Calculated properties

RuIr3O8 (Immm)
functional: DFT-r2SCAN
Ru 4d projected DOS at the Fermi level (states/eV per Ru atom): 0.81
Ir 5d projected DOS at the Fermi level (states/eV per Ir atom): 0.71
O 2p projected DOS at the Fermi level (states/eV per O atom): 0.25

carbon (C) (Fmmm)
functional: r2SCAN+rVV10
C 2p projected DOS at the Fermi level (states/eV per C atom): 0.008

BaCm(PO4)2 (C2/c)
functional: DFT-r2SCAN
Ba 5d projected DOS at the Fermi level (states/eV per Ba atom): 0.027
Cm 6d partial density of states at the Fermi level per eV per Cm atom: 0.087
Cm 5f partial density of states at the Fermi level per eV per Cm atom: 1.55
P 3p projected DOS at the Fermi level (states/eV per P atom): 0.007
O 2p projected DOS at the Fermi level (states/eV per O atom): 0.44

Y4Pd15Sb (P4/mmm)
functional: DFT-r2SCAN
Y 4d projected DOS at the Fermi level (states/eV per Y atom): 0.26
Pd 4d projected DOS at the Fermi level (states/eV per Pd atom): 0.11
Sb 5s projected DOS at the Fermi level (states/eV per Sb atom): 0.025
Sb 5p projected DOS at the Fermi level (states/eV per Sb atom): 0.38

BaMg3In9 (C2/m)
functional: DFT-r2SCAN
Ba 5d projected DOS at the Fermi level (states/eV per Ba atom): 0.39
In 5s projected DOS at the Fermi level (states/eV per In atom): 0.13
In 5p projected DOS at the Fermi level (states/eV per In atom): 0.33

ErNi4B (P6/mmm)
functional: DFT-r2SCAN
Er 5d projected DOS at the Fermi level (states/eV per Er atom): 0.27
Ni 3d projected DOS at the Fermi level (states/eV per Ni atom): 0.35
B 2p projected DOS at the Fermi level (states/eV per B atom): 0.23

YPt2O6 (P-31m)
functional: DFT-r2SCAN
Y 4d projected DOS at the Fermi level (states/eV per Y atom): 0.054
Pt 5d projected DOS at the Fermi level (states/eV per Pt atom): 0.95
O 2p projected DOS at the Fermi level (states/eV per O atom): 0.51

Sr2Rh3PdSb4 (P-4m2)
functional: DFT-r2SCAN
Sr 4d projected DOS at the Fermi level (states/eV per Sr atom): 0.37
Rh 4d projected DOS at the Fermi level (states/eV per Rh atom): 0.62
Pd 4d projected DOS at the Fermi level (states/eV per Pd atom): 0.32
Sb 5s projected DOS at the Fermi level (states/eV per Sb atom): 0.045
Sb 5p projected DOS at the Fermi level (states/eV per Sb atom): 0.41

NdFe2Si2 (I4/mmm)
functional: DFT-r2SCAN
Nd 5d projected DOS at the Fermi level (states/eV per Nd atom): 0.31
Fe 3d projected DOS at the Fermi level (states/eV per Fe atom): 0.34
Si 3p projected DOS at the Fermi level (states/eV per Si atom): 0.14

NiCr15O24 (R3)
functional: r2SCAN+U
Ni 3d projected DOS at the Fermi level (states/eV per Ni atom): 0.77
Cr 3d projected DOS at the Fermi level (states/eV per Cr atom): 0.31
O 2p projected DOS at the Fermi level (states/eV per O atom): 0.19

Au3Ge2 (P-1)
functional: DFT-r2SCAN
Au 5d projected DOS at the Fermi level (states/eV per Au atom): 0.092
Ge 4s projected DOS at the Fermi level (states/eV per Ge atom): 0.073
Ge 4p projected DOS at the Fermi level (states/eV per Ge atom): 0.38

Mg2Ir3Zn3 (Amm2)
functional: DFT-r2SCAN
Ir 5d projected DOS at the Fermi level (states/eV per Ir atom): 0.85
Zn 3d projected DOS at the Fermi level (states/eV per Zn atom): 0.021